First-principles data

* Rb$_3$InS$_3$ in C2/m, no. 12: r²SCAN+rVV10 nearest neighbours (In–S) 2.42 Å, nearest neighbours (Rb–S) 3.15 Å
* Co2P2O7 in P21/c: r²SCAN+U nearest neighbours (P–O) 1.52 Å, nearest neighbours (Co–O) 2.03 Å
* CuAuAl$_2$Te$_4$ in I$\bar{4}$, no. 82: r²SCAN+rVV10 nearest neighbours (Cu–Te) 2.57 Å, nearest neighbours (Al–Te) 2.63 Å, nearest neighbours (Au–Te) 2.72 Å
* CsSn in P-43n: DFT (r2SCAN) nearest neighbours (Sn–Sn) 2.94 Å, nearest neighbours (Cs–Sn) 3.89 Å
* Ca2Al2O5 in Fmmm: DFT (r2SCAN) nearest neighbours (Al–O) 1.75 Å, nearest neighbours (Ca–O) 2.23 Å
* Cu2CdGeSe2S2 in Fmm2: DFT (r2SCAN) nearest neighbours (Ge–S) 2.27 Å, nearest neighbours (Cu–S) 2.29 Å, nearest neighbours (Ge–Se) 2.38 Å, nearest neighbours (Cd–S) 2.57 Å
* dimolybdenum nitride in I4$_1$/amd, no. 141: DFT (r2SCAN) nearest neighbours (Mo–N) 2.09 Å
* SmCrO4 in I4122: r²SCAN+U nearest neighbours (Cr–O) 1.70 Å, nearest neighbours (Sm–O) 2.37 Å
* AgIrTeO$_6$ in P$\bar{3}$1c, no. 163: DFT (r2SCAN) nearest neighbours (Te–O) 1.96 Å, nearest neighbours (Ir–O) 1.97 Å, nearest neighbours (Ag–O) 2.39 Å
* Cd$_2$ZnO$_3$ in Imm2, no. 44: DFT (r2SCAN) nearest neighbours (Zn–O) 1.96 Å, nearest neighbours (Cd–O) 2.19 Å
* Ba$_2$SrMoO$_6$ in C2/m, no. 12: DFT (r2SCAN) nearest neighbours (Mo–O) 1.92 Å, nearest neighbours (Sr–O) 2.43 Å, nearest neighbours (Ba–O) 2.69 Å
* MgCd4Se5 in I-4: r²SCAN+rVV10 nearest neighbours (Mg–Se) 2.56 Å, nearest neighbours (Cd–Se) 2.64 Å
* silver copper sulfide in Pnma, no. 62: DFT (r2SCAN) nearest neighbours (Cu–S) 2.24 Å, nearest neighbours (Ag–S) 2.49 Å
* Bi12SiO20 in I23: DFT (r2SCAN) nearest neighbours (Si–O) 1.64 Å, nearest neighbours (Bi–O) 2.12 Å
* InAsS3 in Cmc21: r²SCAN+rVV10 nearest neighbours (As–S) 2.31 Å, nearest neighbours (In–S) 2.60 Å
* PbSbF$_7$ in P$\bar{1}$, no. 2: r²SCAN+rVV10 nearest neighbours (Sb–F) 1.88 Å, nearest neighbours (Pb–F) 2.28 Å
* Ni4Mo4O17(O2) in P1: r²SCAN+U nearest neighbours (O–O) 1.21 Å, nearest neighbours (Mo–O) 1.73 Å, nearest neighbours (Ni–O) 1.78 Å
* Rb2MnS2 in Ibam: r²SCAN+rVV10 nearest neighbours (Mn–S) 2.41 Å, nearest neighbours (Rb–S) 3.31 Å
* Ga$_2$Al$_4$O$_8$(O$_2$) in Pnnm, no. 58: DFT (r2SCAN) nearest neighbours (O–O) 1.45 Å, nearest neighbours (Al–O) 1.73 Å, nearest neighbours (Ga–O) 1.78 Å
* PbHo2S4 in Pnma: DFT (r2SCAN) nearest neighbours (Ho–S) 2.67 Å, nearest neighbours (Pb–S) 2.96 Å
* cubic LaCuO$_3$: DFT (r2SCAN) nearest neighbours (Cu–O) 1.92 Å, nearest neighbours (La–O) 2.72 Å
* Sr$_5$P$_8$ in C2/m, no. 12: r²SCAN+rVV10 nearest neighbours (P–P) 2.17 Å, nearest neighbours (Sr–P) 3.00 Å
* Li$_3$RuO$_4$ in P2/c, no. 13: DFT (r2SCAN) nearest neighbours (Ru–O) 1.87 Å, nearest neighbours (Li–O) 2.03 Å
* calcium ruthenium trioxide in P6$_3$22, no. 182: DFT (r2SCAN) nearest neighbours (Ru–O) 2.00 Å, nearest neighbours (Ca–O) 2.37 Å